First-principles data

subsurface F_i in NiAl(100) (Al termination), F adlayer at 10.6 at./nm² (7 at./cell), most weakly held atom buried at its energetically preferred site 2.15–4.3 Å down, rest of the layer still on the surface by rev-vdW-DF2 -> ν_min(F) (lowest of 3 modes, fixed host) 179 cm-1, F local vibrational mode (LVM) frequency, middle of three, host frozen 185 cm-1, highest of the three vibrational frequencies of F (host atoms fixed) 414 cm-1